Simulation summary

Formula & Space group & Method & Shear modulus G [GPa] & Young's modulus [GPa] \\
\hline
Bi$_{2}$Se$_{2}$S & Pnma & r2SCAN+rVV10 & 15 & 41 \\
CaCdHf$_{2}$O$_{6}$ & Pmc2$_{1}$ & r²SCAN & 89 & 229 \\
Y$_{4}$Mg$_{3}$S$_{9}$ & I4$_{1}$/amd & r²SCAN & 28 & 73 \\
Hf$_{4}$Ti$_{2}$TlPbB$_{10}$ & Pmn2$_{1}$ & r²SCAN & 137 & 325 \\
Rb2MgZn2Si2H10 & P-1 & r²SCAN & 5 & 13 \\
TiVGa$_{6}$ & P4/mmm & r2SCAN+rVV10 & 93 & 224 \\
RbPaO$_{3}$ & Pm-3m & r2SCAN+rVV10 & 72 & 186 \\
CsMgBi & P4/nmm & r²SCAN & 11 & 27 \\
CuPt$_{2}$O$_{3}$ & C2/m & r²SCAN & 57 & 156 \\
ScInS$_{2}$ & R-3m & r²SCAN & 30 & 75 \\
InBO$_{2}$ & R-3 & r²SCAN & 24 & 58 \\
thiazyl fluoride trimer (N$_{3}$S$_{3}$F$_{3}$) & R-3 & r2SCAN+rVV10 & 8 & 21 \\